At the PBE+D3(BJ) level, an isolated sheet of 1T-tantalum disulfide (3 layers) shows a mean distance to the closest neighbouring atom of 2.467 Å, a distance between the outermost atomic planes of 14.67 Å and an average spacing between neighboring layers of 5.788 Å.

According to PBEsol, Pb substituting for Ga (site 2 of 3) in GaAlAs2 (P3m1) (1 in 9) (remark: doubtful) has a cell spin magnetic moment of 0.247 μ_B and a maximum local spin moment of 0.027 μ_B.

At the PBE+D3 level, an isolated sheet of GeSiP2 (Cm, monoclinic) (1 layer) (remark: doubtful) shows a VBM depth below vacuum of 5.54 eV.

At the PBEsol level, the (110) surface of SrZn2Ag (P4/mmm) (4.9 Å film) shows a computed band gap of 0.00 eV.

At the PBEsol level, Sb4SeS2Te3 (Cm, monoclinic) shows a mean atomic volume of 28.1 Å³/atom.

According to PBE+D3(BJ), the (100) facet of PbFCl-type lanthanum oxychloride (8.3 Å film) has a VBM depth below vacuum of 5.85 eV.

In experiments on bulk Si (Fd-3m), the smallest direct gap is 3.43 eV (0 K, at zone centre). According to LDA, the (11-20) facet of hexagonal diamond silicon (5.7 Å film, hydrogen-capped) has a computed smallest valence-to-conduction band gap at the same k-point of 2.210 eV.

According to PBEsol, an isolated sheet of GeCrTe3 has a maximum local spin moment of 2.794 μ_B.

At the PBEsol level, the (110) surface of CsTlClBr (P4mm) (10.3 Å film) (remark: doubtful: it includes the strain energy of another functional's geometry) shows a surface energy σ of 0.09 J/m2.

According to r²SCAN+D4, LaHg2 (P6/mmm, hexagonal) has a DOS near E_F (about ±0.2 eV) of 0.654 states/eV per atom and an average electron speed at the Fermi level of 5.806 10⁵ m/s.

Experimentally, ZrN (Fm-3m) has a work function of 3.9 eV. According to LDA, the (001) facet of rock-salt zirconium nitride (Fm-3m, cubic) (13.8 Å film) has a work function Φ of 2.71 eV.

According to LDA, a neutral Sb-on-Te antisite (site 1 of 5) in Sb4SeTe5 (P1) (30-atom cell, from the pure elements) (remark: doubtful: it includes the strain energy of another functional's geometry) has an E_f of 0.41 eV.

According to PBEsol, an O dopant on a N site (O_{N}) (next to 4 In, 1 Sc and 1 Y) in YScInN3 (I4mm, tetragonal) (16.7% O) has a unit cell dimension a of 3.336 Å, a unit-cell edge length c of 13.93 Å, an average of the 6 shortest interatomic distances from the doping site of 2.358 Å and a ΔV_atom/V_atom of 1.073 %.

According to PBE, Ti (P6/mmm) has a DOS near E_F (about ±0.2 eV) of 0.965 states/eV per atom and an average electron speed at the Fermi level of 2.181 10⁵ m/s.

According to r2SCAN, a neutral Al vacancy (site 3 of 3) in IrCoCu2Al4 (Cmm2) (32-atom cell) has a DOS near E_F (about ±0.4 eV) of 0.257 states/eV per atom.

At the PBE level, the (100) surface of Re3Ir (I4/mmm) (5.8 Å film) shows a work function Φ of 5.11 eV.

At the rev-vdW-DF2 level, an isolated sheet of 1T-platinum disulfide (1 layer) shows a VBM depth below vacuum of 6.56 eV.

At the HSE06 level, YIn3N4 (R-3m, rhombohedral) shows a computed band gap of 1.79 eV.

According to r2SCAN, a Si dopant on a Bi site (Si_{Bi}) (site 2 of 3) in a sheet of In2SbBi (1 in 6) (remark: doubtful: it includes the strain energy of another functional's geometry) has a ΔE_sub of 1.62 eV.

According to LDA, Al6NP2As3 (Cm, monoclinic) has an orientationally averaged effective hole mass (harmonic average) of 0.315 m0.

At the LDA level, an isolated sheet of yttrium bromide (C2/m, monoclinic) (1 layer) shows a computed band gap of 3.82 eV.

Measurements on VSi2 (P6222) find a work function of 3.2 eV (298 K). According to r2SCAN, the (0001) facet of C40 vanadium disilicide (6.4 Å film) has a work function Φ of 4.08 eV.

At the PBE level, a Zn dopant on an In site (Zn_{In}) (site 2 of 3) in In3Ga5N8 (P3m1, trigonal) (11.1% Zn) (remark: doubtful) shows a cell spin magnetic moment of 0.115 μ_B and a maximum local spin moment of 0.013 μ_B.

At the r2SCAN level, a neutral missing P atom (v_{P}) (next to 1 Ga and 3 In) in In2GaAlP4 (R3m, rhombohedral) (32-atom cell) (remark: doubtful) shows a cell spin magnetic moment of 0.443 μ_B and a maximum local spin moment of 0.041 μ_B.

At the r2SCAN level, LiTiO2 (I41/amd, tetragonal) shows a mean atomic volume of 8.6 Å³/atom.

According to HSEsol, the (001) facet of W2MoSi6 (C222, orthorhombic) (6.6 Å film) has a work function Φ of 4.51 eV.

At the PBEsol level, an Al dopant on a Ge site (Al_{Ge}) in tantalum digermanide (P3212, trigonal) (1 in 18) shows a unit cell dimension a of 4.934 Å, a unit-cell edge length c of 6.759 Å, an average of the 10 shortest interatomic distances from the doping site of 2.772 Å and a ΔV_atom/V_atom of -0.066 %.

According to r2SCAN, the (010) facet of SnPb2Mg3Se6 (C2/m, monoclinic) (12.4 Å film) has a VBM depth below vacuum of 4.42 eV.

At the PBE level, the (010) facet of PtPdSi2 (Pmc21, orthorhombic) (18.2 Å film) shows a DOS near E_F (about ±0.2 eV) of 0.417 states/eV per atom.

According to HSE06@PBE, the (001) facet of baddeleyite (zirconia) (5.2 Å film) has a VBM depth below vacuum of 8.30 eV.

At the r2SCAN level, a neutral missing C atom (v_{C}) in perovskite Ti3AlC (40-atom cell) shows a DOS near E_F (about ±0.4 eV) of 0.700 states/eV per atom.

At the PBE level, a neutral Al interstitial (Al_{i}) in Zr10Al6O (P-31m, trigonal) (34-atom cell) shows a maximum host-atom displacement of 0.265 Å.